First-principles data

Within HSE06, a (110) film of MgZrPd2 (about 9 Å thick, with Sn for the outermost Mg) (remark: doubtful) is found to have an electronic density of states near the Fermi level (within about 0.2 eV) of 0.521 states/eV per atom.
Within SG4, a neutral Y-on-Rh antisite defect (YRh) (site 1 of 3) in Rh5RuY6 (space group Cmmm, no. 65) (36-atom simulation cell) is found to have an electronic density of states near the Fermi level (within about 0.4 eV) of 0.481 states/eV per atom.
An As-on-Te substitution (AsTe) in Mo3S3Se2Te (space group P3m1, no. 156) (1-in-4 replacement) was studied in vdW-DF2, where its substitutional energy equals 0.1 eV.
Within r²SCAN, Ge substituting for Sb (site 2 of 2) in Ga6P3AsSb2 (space group P3m1) (1 in 6) is found to have a substitutional energy of 0.1 eV.
TaNbPt14 (space group P4/mmm) was studied in r²SCAN, where its unit-cell parameter a equals 5.576 Å and its c-axis length equals 7.987 Å.
Within OFR2, LaCd3MgSr3 (space group I4/mmm, no. 139) (remark: doubtful: it includes the strain energy of another functional's geometry) is found to have a heat of formation of -0.3 eV per atom.
Within MACE-MPA-0 (machine-learned potential), the (100) facet of Zn7Cu2La3 (space group C2/m, no. 12) (13.2 Å slab) is found to have a surface energy per unit area of 0.9 J/m2.
Au substituting for Pd (site 3 of 3) in Pt3Pd5 (space group R-3m) (1 in 20) was studied in PBEsol, where its substitutional energy equals 0.0 eV.